Simulation summary

According to DFT-PBEsol, orthorhombic Nb3MoCN2 (space group #71) has a ΘD (elastic) of 660.1 K.
According to DFT-PBEsol, tetragonal Mg3SnTe4 (space group #123) has an E_f of -0.67 eV/atom.
According to r²SCAN+rVV10, Ge2BiNbO6 (space group R3) has an E_f of -1.70 eV/atom.
According to DFT-HSE06, cubic MnPd2Pb (space group #225) has an E_f of -0.54 eV/atom.
According to PET-MAD-S 1.6 (machine-learned potential), tetragonal BaSrTe2 (space group #123) has an E_f of -2.10 eV/atom.
According to DFT-r2SCAN, rhombohedral BaB2HfO6 (space group #148) has a calculated Eg^dir of 5.414 eV.
At the GFN1-xTB (tight binding) level, SnCGeSi5 (space group Pmm2) (+6.75% shear strain between [001] and [010]) shows an average DOS within approximately ±0.2 eV of the Fermi level of 0.105 states/eV per atom, an energy relative to the unstrained structure of 13.37 meV/atom and a stress in shear of 3.100 GPa.
At the DFT-PBEsol level, monoclinic Cs2ThAu2Se4 (space group #12) shows a Hill shear modulus of 8.88 GPa, a modulus of elasticity (Hill average) of 23.31 GPa, a ν_VRH of 0.313, an aggregate compressional wave velocity VP of 2.158 km/s and a polycrystalline transverse sound velocity of 1.126 km/s.
At the DFT-r2SCAN level, HfVCN (space group Pmn21) shows an average DOS within approximately ±0.2 eV of the Fermi level of 0.296 states/eV per atom.
At the DFT-PBEsol level, orthorhombic YTiB4 (space group #51) (2 + 2 superlattice) shows a ΘD (elastic) of 927.1 K.
According to DFT-PBEsol, tetragonal SrPd2GeP (space group #107) (remark: without LO-TO splitting) has a highest optical phonon frequency at Γ of 271 cm⁻¹.
At the AM05 level, monoclinic Sc4TiVPd6 (space group #12) (remark: doubtful: it includes the strain energy of another functional's geometry) shows an E_f of -0.63 eV/atom.
According to DFT (LDA), VCl3 (space group R-3c) has a magnetic moment per atom of 0.50 μB per atom.
At the PET-OMat-S (machine-learned potential) level, orthorhombic Cd4MgSe2Te3 (space group #44) shows a min. optical phonon freq. at Γ (imag. as negative) of 29.72 cm⁻¹.
According to rVV10, monoclinic Th3S3H3IBr2 (space group #8) has a cell volume per atom of 24.2 A^3/atom.
At the r²SCAN+D3(BJ)-ATM level, rhombohedral Cu3NbSe3Te (space group #160) shows a cell volume per atom of 23.1 A^3/atom.
At the DFT-r2SCAN level, Ga2Al3P2Sb3 (space group R3m) shows an electron band mass of 0.22 mₑ.
At the SevenNet-0 (machine-learned potential) level, trigonal PdAg2 (space group #164) (on the lattice of PdZn2) (remark: without LO-TO splitting) shows a highest optical phonon frequency at Γ of 248 cm⁻¹.
According to TASK, rhombohedral Rb3WO3F3 (space group #146) has a calculated Eg^dir of 5.795 eV.
At the DFT-PBEsol level, tetragonal Cd2HgZnS4 (space group #115) shows a hole conductivity effective mass (directional harmonic mean) of 0.223 mₑ, a Hill shear modulus of 19.80 GPa, a modulus of elasticity (Hill average) of 53.91 GPa, a single-crystal elastic constant C11 of 96.79 GPa and a single-crystal elastic constant C12 of 38.87 GPa.
At the SevenNet-l3i5 (machine-learned potential) level, monoclinic Pb2Ti3O8 (space group #12) (+1.5% biaxial strain in the (010) plane) shows a cell volume per atom of 14.5 A^3/atom.
At the DFT-r2SCAN level, ZrRh (space group Pnma) shows an electron-phonon resistivity at 300 K of 31.3 μΩ-cm.
According to SG4, monoclinic Y2Si3N6 (space group #12) has an ε∞ (isotropic average) of 5.779 and a zero-frequency electronic refractive index (directional average) of 2.404.
According to optB86b-vdW, tetragonal YAlIn2N4 (space group #111) has an electron band mass of 0.18 mₑ.